When Se4Sn3Te2 (space group P-3m1) is calculated with hybrid DFT (HSE06), the density of states within about 0.2 eV of the Fermi level is 0.091 states/eV per atom.

When BNiRh2Y (space group P4/mmm) is calculated with DFT (r2SCAN), the density of states within about 0.2 eV of the Fermi level is 0.063 states/eV per atom, the Drude plasma energy (mean over directions) is 1.967 eV, the Drude plasma energy (in the basal plane) is 2.169 eV, the Drude plasma energy (along c) is 1.486 eV, the resistivity times mean free path, ρλ (mean over directions) is 83.96 10⁻¹⁶ Ω m² and the resistivity times mean free path, ρλ (in the basal plane) is 70.48 10⁻¹⁶ Ω m².

When GaZn2Ge (space group R3m) (on the lattice of GaAl2Ge) is calculated with DFT (PBEsol), the density of states within about 0.2 eV of the Fermi level is 0.400 states/eV per atom, the mean Fermi velocity is 10.81 10⁵ m/s, the Drude plasma energy (mean over directions) is 8.699 eV, the Drude plasma energy (in the basal plane) is 7.897 eV, the Drude plasma energy (along c) is 10.11 eV and the resistivity times mean free path, ρλ (mean over directions) is 7.785 10⁻¹⁶ Ω m².

When AgPtSi2Sr (space group I-4m2) is calculated with DFT-LDA, the density of states within about 0.2 eV of the Fermi level is 0.461 states/eV per atom.

We ran HSE12s on Ge2Mo3SiTi3 (space group P-62m) and found that its density of states within about 0.2 eV of the Fermi level is 0.539 states/eV per atom.

We ran DFT (r2SCAN) on Al2GaZr (space group I4/mmm) and found that its density of states within about 0.2 eV of the Fermi level is 0.287 states/eV per atom and its mean Fermi velocity is 7.270 10⁵ m/s.

We ran mBEEF on Sc4PSb3 (space group Cmmm) and found that its density of states within about 0.2 eV of the Fermi level is 0.153 states/eV per atom.

We ran r2SCAN+D3(BJ)-ATM+SOC on In3LaPt (space group I4mm) (-1% biaxial strain in the (001) plane) and found that its density of states within about 0.2 eV of the Fermi level is 0.442 states/eV per atom, its energy relative to the unstrained cell is -0.027 meV/atom and its mean in-plane stress, positive in tension is -0.174 GPa.

When HfInMg2 (space group P4/mmm) is calculated with hybrid DFT (HSE06), the density of states within about 0.2 eV of the Fermi level is 0.332 states/eV per atom, the mean Fermi velocity is 6.552 10⁵ m/s, the shear modulus (Hill average) is 48.75 GPa, the Young's modulus (Hill average) is 119.3 GPa, the elastic constant C11 is 120.2 GPa and the elastic constant C12 is 64.96 GPa.

We ran DFT (r2SCAN) on Al4PtRu3 (space group Pmmm) and found that its density of states within about 0.2 eV of the Fermi level is 0.494 states/eV per atom.

We ran LDA+SOC on CuMgY2 (space group P4/mmm) (on the lattice of MgY2Ag) and found that its density of states within about 0.2 eV of the Fermi level is 1.185 states/eV per atom and its mean Fermi velocity is 2.418 10⁵ m/s.

When Li3Te2 (space group P4mm) is calculated with SCAN, the density of states within about 0.2 eV of the Fermi level is 0.401 states/eV per atom.